Simulation summary

| compound | symmetry | theory | onset of direct absorption at 1 per μm [eV] | theoretical onset above band gap [eV] | onset of direct absorption at 10 per μm [eV] | direct absorption at 589 nm [per μm] | efficiency of an ideal solar cell 0.5 μm thick by direct absorption [%] |
|---|---|---|---|---|---|---|---|
| Tl₃Ac₂PuS₆ | C2/m | r2SCAN+rVV10 shifted to the HSE06 gap | 3.82 | 0.85 | 4.20 | 0.00 | 1.2 |
| Na₃PaF₇ | Cm | r2SCAN shifted to the HSE06 gap | 3.41 | 0.44 | 8.83 | 0.00 | 0.9 |
| SrTiGeO₅ | C2/c | r2SCAN shifted to the HSE06 gap | 4.57 | 0.13 | 4.79 | 0.00 | 0.0 |
| nickel molybdate | P2₁/c | r2SCAN+U shifted to the HSE06 gap | 4.54 | 0.07 | 4.71 | 0.00 | 0.0 |
| P2O5 | Fdd2 | r2SCAN shifted to the HSE06 gap | 8.00 | 0.38 | 9.49 | 0.00 | 0.0 |
| YZnCl5 | C2/c | r2SCAN+rVV10 shifted to the HSE06 gap | 5.72 | 0.05 | 6.21 | 0.00 | 0.0 |
| La₂CoCrO₆ | P2₁/c | r2SCAN+U shifted to the HSE06 gap | 3.17 | 0.20 | 3.56 | 0.00 | 3.0 |
| Cu(PF₆)F | Imma | r2SCAN shifted to the HSE06 gap | 5.83 | 0.76 | 6.44 | 0.00 | 0.0 |
| TlIn₂UI₆ | R3 | r2SCAN+U shifted to the HSE06 gap | 2.82 | 0.14 | 3.03 | 0.00 | 6.2 |
| CsRb₂MgF₅ | Immm | r2SCAN shifted to the HSE06 gap | 8.00 | 0.16 | 9.26 | 0.00 | 0.0 |
| C4H10CuN2O4 | C2/m | r2SCAN+rVV10 shifted to the HSE06 gap | 4.17 | 0.04 | 4.24 | 0.00 | 0.0 |
| C14H15BrN2O | P21 | r2SCAN+rVV10 shifted to the HSE06 gap | 5.05 | 0.01 | 5.25 | 0.00 | 0.0 |